Calculated properties

4H-SiC, (S_C + Ti_Si) complex, 4H polytype, charge 0, spin 1, on the quasi-cubic site of C and the quasi-cubic site of Si, about C3v symmetry, nucleus: Si with 4 C at 1.81 to 1.91 Å, 3.17 Å from the atom with the most spin, mean of 6 alike by HSE06 (remark: the isotropic part lacks core polarization) => weakest principal silicon-29 hyperfine coupling -4.79 MHz, middle principal silicon-29 HFC value by magnitude -5.61 MHz, largest-magnitude principal component of A(²⁹Si) -6.48 MHz
Si, (Bi_Si + Si_i) complex, charge 0, spin 1/2, about Cs symmetry, nucleus: Si with 3 Si at 2.29 to 2.34 Å and 1 Bi at 2.53 Å, part of the defect, 2.53 Å from the atom with the most spin by HSE06 (remark: the isotropic part lacks core polarization) => weakest principal silicon-29 hyperfine coupling 5.23 MHz, middle principal silicon-29 HFC value by magnitude 7.90 MHz, largest-magnitude principal component of A(²⁹Si) 10.3 MHz
alpha-Al2O3, (Si_Al + Zr_Al) complex, charge +1, spin 1/2, about C1 symmetry, nucleus: Si with 6 O at 1.69 to 1.91 Å, part of the defect, 3.31 Å from the atom with the most spin by HSE06 (remark: this charge is never the stable one; the isotropic part lacks core polarization) => weakest principal silicon-29 hyperfine coupling -69.3 MHz, middle principal silicon-29 HFC value by magnitude -69.6 MHz, largest-magnitude principal component of A(²⁹Si) -74.9 MHz
Ge, (S_Ge + Si_Ge) complex, at the measured lattice, charge +1, spin 1/2, about Cs symmetry, nucleus: Si with 1 S at 2.26 Å and 3 Ge at 2.39 to 2.43 Å, part of the defect, 4.2 Å from the atom with the most spin by HSE06 (remark: the isotropic part lacks core polarization) => weakest principal silicon-29 hyperfine coupling 0.94 MHz, middle principal silicon-29 HFC value by magnitude 1.13 MHz, largest-magnitude principal component of A(²⁹Si) -2.21 MHz
HfZrO4 in Pc, Si on Hf's site next to Si on Hf's site, polar orthorhombic phase, Hf and Zr in alternate (001) planes, charge -1, spin 1/2, about C1 symmetry, nucleus: Si with 5 O at 1.71 to 1.83 Å, part of the defect, 6.45 Å from the atom with the most spin by HSE06 (remark: this charge is never the stable one; the isotropic part lacks core polarization) => weakest principal silicon-29 hyperfine coupling 0.09 MHz, middle principal silicon-29 HFC value by magnitude 0.11 MHz, largest-magnitude principal component of A(²⁹Si) -0.25 MHz
hexagonal La2O3 in P-3m1, Si on La's site, charge 0, spin 1/2, about Cs symmetry, nucleus: Si with 4 O at 1.65 to 1.68 Å, part of the defect, 3.95 Å from the atom with the most spin by HSE06 (remark: this charge is never the stable one; probably depends on the cell's size; the isotropic part lacks core polarization) => weakest principal silicon-29 hyperfine coupling -16.2 MHz, middle principal silicon-29 HFC value by magnitude -16.5 MHz, largest-magnitude principal component of A(²⁹Si) -17.4 MHz
zircon-type HfSiO4, (N_O + Y_Hf) complex, charge 0, spin 1, about Cs symmetry, nucleus: Si with 3 O at 1.58 to 1.60 Å and 1 N at 1.77 Å, 1.77 Å from the atom with the most spin by HSE06 (remark: the isotropic part lacks core polarization) => weakest principal silicon-29 hyperfine coupling 24.4 MHz, middle principal silicon-29 HFC value by magnitude 25.4 MHz, largest-magnitude principal component of A(²⁹Si) 25.5 MHz
α-quartz SiO2, Os_Si, charge +2, spin 1, about C2 symmetry, nucleus: Si with 4 O at 1.58 to 1.74 Å, 3.25 Å from the atom with the most spin, mean of 2 alike by HSE06 (remark: the ground state is unsure; the isotropic part lacks core polarization) => weakest principal silicon-29 hyperfine coupling -4.38 MHz, middle principal silicon-29 HFC value by magnitude -4.43 MHz, largest-magnitude principal component of A(²⁹Si) -7.56 MHz